| Formula | Space group | System | Theory | Remark | Result |
|---|---|---|---|---|---|
| TiRu2Si | Fm-3m | - | DFT-PBEsol | - | volume per atom 13.1 Å^3/atom |
| Ca<sub>5</sub>SbP<sub>2</sub> | #140 | neutral V<sub>Ca</sub> center (3-fold site), 32-atom cell, from the pure elements | DFT (LDA) | doubtful: it includes the strain energy of another functional's geometry | defect formation energy 2.20 eV |
| Pb<sub>3</sub>TiO<sub>5</sub> | #4 | Li<sub>Pb</sub> center (site 2 of 3), 1 in 12 | DFT-HSE06 | doubtful: the result may have an error that comes from the set-up or the analysis | highest spin moment of any atom 0.209 Bohr magnetons |
| calcium stannate (10-11) surface | #148 | 4.5 Å film | HISS+SOC | - | EA 1.41 eV |
| D022 niobium trialuminide | - | Ni<sub>Al</sub> center (site 1 of 2), 1 in 27 | DFT-PBEsol | - | average DOS within approximately ±0.4 eV of the Fermi level 0.359 states/eV per atom |
| SrCa<sub>8</sub>Mg<sub>4</sub> | #139 | - | DFT-HSE06 | - | average DOS within approximately ±0.4 eV of the Fermi level 0.792 states/eV per atom |
| YPd<sub>2</sub>Al | #194 | neutral Al<sub>Y</sub> center, 32-atom cell, from the pure elements | rMS-RPBEl | doubtful: it includes the strain energy of another functional's geometry | defect formation energy 1.29 eV |
| ScHfCuGa (110) surface | #216 | 4.6 Å film | DFT-r2SCAN | - | workfunction 3.64 eV |
| Zr2Rh2Ag | P4/mbm | (100) surface, 11.2 Å film | WC | doubtful | average DOS within approximately ±0.2 eV of the Fermi level 0.871 states/eV per atom |
| RbAlSbH | R3m | (11-20) surface, 13.1 Å film | DFT (LDA) | - | ionization potential 3.90 eV |
| In<sub>4</sub>Ga<sub>4</sub>PSb<sub>7</sub> | #6 | Si<sub>Ga</sub> center (site 1 of 4), 1 in 8 | OFR2 | - | computed energy gap between occupied and unoccupied states 0.000 eV |
| Mg<sub>2</sub>PbF<sub>6</sub> (10-11) surface | #162 | 10.3 Å film | MS1 | doubtful: it includes the strain energy of another functional's geometry | surface formation energy 0.46 J/m^2 |